Simulation summary

ordered GaP0.25As0.5Sb0.25 (Cm, No. 8) / PET-OMAD-S (machine-learned potential) / volume per atom 23 Å³ per atom
SnSi6Ge7 (C2) / GFN1-xTB (tight binding) / Voigt–Reuss–Hill shear modulus 37.12 GPa / polycrystalline Young's modulus (Hill) 95.78 GPa
ordered Sn0.5Si0.5O2 (Cmmm, No. 65), neutral missing Si atom (v_Si), +0.8% biaxial strain in the (001) plane ({001} in the parent tetragonal cell), 24-atom supercell / DFT-PBEsol / average outward displacement of the defect's nearest neighbors 0.213 angstrom / maximum host-atom displacement 0.364 angstrom
YNi2Si2 (100) (I4/mmm, No. 139), d_slab = 3.9 Å / DFT-PBE (remark: doubtful: it includes the strain energy of another functional's geometry) / γ_surf 1.8 J/m2